First-principles data

5L-WS2 in the AbA BcB AbA CaC AcA configuration, registry given bottom first, anions in caps by rev-vdW-DF2 with spin-orbit coupling (remark: not checked against measurements) → E_VBM(Γ) − E_vac (top side) -5.281 eV, layer 1 contribution to the VBM (layers counted from the bottom) 10 %, layer 2 contribution to the VBM (layers counted from the bottom) 42 %, layer 3 contribution to the VBM (layers counted from the bottom) 35 %, layer 4 contribution to the VBM (layers counted from the bottom) 11 %, layer 5 contribution to the VBM (layers counted from the bottom) 1 %
bilayer α-In2Se3 with AbBcA BaCcB stacking (tetrahedral sides facing away from each other), biaxial strain ε = -2%, site order: bottom to top, uppercase = anion by rev-vdW-DF2 with spin-orbit coupling (remark: not checked against measurements; a layer's own planes slip at some shifts, so it may keep its form only by symmetry) → E_VBM(Γ) − E_vac (top side) -5.017 eV, layer 1 contribution to the VBM (layers counted from the bottom) 58 %, layer 2 contribution to the VBM (layers counted from the bottom) 42 %, E_CBM at Γ w.r.t. the vacuum above the top surface -4.567 eV, layer-projected weight of the conduction band minimum (CBM) on layer 1 from the bottom 48 %, layer-projected weight of the conduction band minimum (CBM) on layer 2 from the bottom 52 %
R-type H-MoTe2 homobilayer with AbA BcB registry, at 2 GPa vertical pressure, sites listed from the bottom up, capitals for anions by r2SCAN+rVV10 (remark: not checked against measurements) → E_VBM(Γ) − E_vac (top side) -4.909 eV, layer 1 contribution to the VBM (layers counted from the bottom) 47 %, layer 2 contribution to the VBM (layers counted from the bottom) 53 %, conduction band minimum at K relative to the top vacuum level -3.999 eV, layer-projected weight of the conduction band minimum (CBM) on layer 1 from the bottom 100 %, layer-projected weight of the conduction band minimum (CBM) on layer 2 from the bottom 0.00 %
5-layer stack of BN in Ab Bc Ab Ba Cb stacking, registry given bottom first, anions in caps by rev-vdW-DF2 (remark: not checked against measurements) → vacuum-aligned VBM (upper-side vacuum) -6.038 eV, CB edge position vs. top vacuum level -1.926 eV
a 4-layer stack of MoS2 in AbA BcB CaC BcB stacking, sites lettered from the bottom, anions in capitals by HSE06 on r2SCAN+rVV10 geometries (remark: not checked against measurements) → E_VBM(Γ) − E_vac (top side) -5.755 eV, layer 1 contribution to the VBM (layers counted from the bottom) 6 %, layer 2 contribution to the VBM (layers counted from the bottom) 35 %, layer 3 contribution to the VBM (layers counted from the bottom) 46 %, layer 4 contribution to the VBM (layers counted from the bottom) 12 %, conduction band minimum at K relative to the top vacuum level -4.262 eV
an antiparallel bilayer of HfS2 in AbC AcB stacking, at -2% biaxial strain, sites lettered from the bottom, anions in capitals by HSE06 on r2SCAN+rVV10 geometries (remark: not checked against measurements) → E_VBM(Γ) − E_vac (top side) -6.788 eV, layer 1 contribution to the VBM (layers counted from the bottom) 72 %, layer 2 contribution to the VBM (layers counted from the bottom) 28 %, conduction band minimum at M relative to the top vacuum level -5.042 eV, layer-projected weight of the conduction band minimum (CBM) on layer 1 from the bottom 7 %, layer-projected weight of the conduction band minimum (CBM) on layer 2 from the bottom 93 %
an antiparallel bilayer of HfSe2 in AbC AcB stacking, under a vertical pressure of 2 GPa, sites lettered from the bottom, anions in capitals by optB86b-vdW (remark: not checked against measurements) → vacuum-aligned VBM (upper-side vacuum) -5.530 eV, CB edge position vs. top vacuum level -5.124 eV
4-monolayer-thick WSe2 film stacked AbA/BcB/CbC/BaB from bottom to top, registry given bottom first, anions in caps by optB86b-vdW (remark: not checked against measurements) → vacuum-aligned VBM (upper-side vacuum) -5.118 eV, CB edge position vs. top vacuum level -4.009 eV
stack of MoSe2, MoSe2 and WSe2 (bottom to top) in AbA BcB AbA stacking, registry given bottom first, anions in caps, strained to a shared lattice constant a by optB86b-vdW (remark: not checked against measurements) → vacuum-aligned VBM (upper-side vacuum) -5.142 eV, CB edge position vs. top vacuum level -4.078 eV
stack of α-In2Se3-type Ga2Se3 (fourfold side down), α-In2Se3-type Ga2Se3 (fourfold side up) and α-In2Se3-type Ga2Se3 (fourfold side down) (bottom to top) in AbBcA BaCcB CaAbC stacking, registry given bottom first, anions in caps by optB86b-vdW (remark: not checked against measurements) → vacuum-aligned VBM (upper-side vacuum) -6.103 eV, CB edge position vs. top vacuum level -5.456 eV
bilayer of WSSe (S-W-Se from the bottom) on MoSSe (S-Mo-Se from the bottom) in AbA CaC stacking, registry given bottom first, anions in caps, strained to a shared lattice constant a by LDA (remark: not checked against measurements) → vacuum-aligned VBM (upper-side vacuum) -4.653 eV, CB edge position vs. top vacuum level -3.606 eV
an antiparallel bilayer of PtS2 in AbC AcB stacking, under a vertical pressure of 1 GPa, sites lettered from the bottom, anions in capitals by optB86b-vdW (remark: not checked against measurements) → vacuum-aligned VBM (upper-side vacuum) -5.852 eV, CB edge position vs. top vacuum level -4.860 eV
monolayer PtS2 on monolayer GaS (parallel, AbbA BcA stacking), registry given bottom first, anions in caps, strained to a shared lattice constant a by optB86b-vdW (remark: not checked against measurements) → vacuum-aligned VBM (upper-side vacuum) -6.207 eV, CB edge position vs. top vacuum level -4.750 eV
2-QL In2S3 film (α-In2Se3 prototype) with AcBbA–BcCaB stacking and a tetrahedral–tetrahedral interface, registry given bottom first, anions in caps by HSE06 on r2SCAN+rVV10 geometries (remark: not checked against measurements; a layer's own planes slip at some shifts, so it may keep its form only by symmetry) → vacuum-aligned VBM (top-side vacuum, at fractional distance 0.25 from Γ to M) -7.724 eV, layer 1 contribution to the VBM (layers counted from the bottom) 100 %, layer 2 contribution to the VBM (layers counted from the bottom) 0.00 %, E_CBM at Γ w.r.t. the vacuum above the top surface -5.879 eV, layer-projected weight of the conduction band minimum (CBM) on layer 1 from the bottom 47 %, layer-projected weight of the conduction band minimum (CBM) on layer 2 from the bottom 53 %
4-layer stack of InSe in AbbA CaaC AbbA BaaB stacking, registry given bottom first, anions in caps by HSE06 on r2SCAN+rVV10 geometries (remark: not checked against measurements) → valence band edge vs. the vacuum level above the top surface (at 0.11 of the way along Γ→K) -5.933 eV, layer 1 contribution to the VBM (layers counted from the bottom) 15 %, layer 2 contribution to the VBM (layers counted from the bottom) 38 %, layer 3 contribution to the VBM (layers counted from the bottom) 34 %, layer 4 contribution to the VBM (layers counted from the bottom) 13 %, E_CBM at Γ w.r.t. the vacuum above the top surface -4.419 eV
a 4-layer stack of MoSe2 in AbA BcB CaC BcB stacking, sites lettered from the bottom, anions in capitals by rev-vdW-DF2 with spin-orbit coupling (remark: not checked against measurements) → E_VBM(Γ) − E_vac (top side) -5.196 eV, layer 1 contribution to the VBM (layers counted from the bottom) 5 %, layer 2 contribution to the VBM (layers counted from the bottom) 32 %, layer 3 contribution to the VBM (layers counted from the bottom) 50 %, layer 4 contribution to the VBM (layers counted from the bottom) 13 %, conduction band edge at a fraction 0.56 of the path from Γ to K with respect to the vacuum level above the slab -4.283 eV
parallel bilayer of HfS2 on H-MoTe2 in AbA CaB stacking, registry given bottom first, anions in caps, strained to a shared lattice constant a by rev-vdW-DF2 (remark: not checked against measurements; rough, as the gap is nearly or fully closed) → vacuum-aligned VBM (upper-side vacuum) -5.422 eV, CB edge position vs. top vacuum level -5.428 eV
bilayer of GaSe-type In2SSe (S-In-In-Se from the bottom) on InSe in AbbA CaaC stacking, registry given bottom first, anions in caps, strained to a shared lattice constant a by HSE06 on r2SCAN+rVV10 geometries (remark: not checked against measurements) → valence band edge vs. the vacuum level above the top surface (at 0.15 of the way along Γ→K) -6.182 eV, layer 1 contribution to the VBM (layers counted from the bottom) 58 %, layer 2 contribution to the VBM (layers counted from the bottom) 42 %, E_CBM at Γ w.r.t. the vacuum above the top surface -4.251 eV, layer-projected weight of the conduction band minimum (CBM) on layer 1 from the bottom 25 %, layer-projected weight of the conduction band minimum (CBM) on layer 2 from the bottom 75 %
MoS2 bilayer capped with a WS2 monolayer and stacked AbA BaB AcA from bottom to top, registry given bottom first, anions in caps, strained to a shared lattice constant a by r2SCAN+rVV10 (remark: not checked against measurements) → E_VBM(Γ) − E_vac (top side) -5.556 eV, layer 1 contribution to the VBM (layers counted from the bottom) 10 %, layer 2 contribution to the VBM (layers counted from the bottom) 48 %, layer 3 contribution to the VBM (layers counted from the bottom) 41 %, conduction band minimum at K relative to the top vacuum level -4.413 eV, layer-projected weight of the conduction band minimum (CBM) on layer 1 from the bottom 0.00 %
monolayer H-WTe2 on a polar monolayer of α-In2Se3, 2×2 on √3×√3 cells, rotated by 30°, the polar layer strained to fit, the polar layer's dipole towards H-WTe2, which lies on its fourfold side by optB86b-vdW (remark: not checked against measurements) → vacuum-aligned VBM (upper-side vacuum) -4.865 eV, CB edge position vs. top vacuum level -4.278 eV
a bilayer of H-MoSTe (Te-Mo-S from the bottom) on MoSe2 in AbA BaB stacking, sites lettered from the bottom, anions in capitals, strained to a common lattice by LDA (remark: not checked against measurements) → vacuum-aligned VBM (upper-side vacuum) -6.175 eV, CB edge position vs. top vacuum level -5.358 eV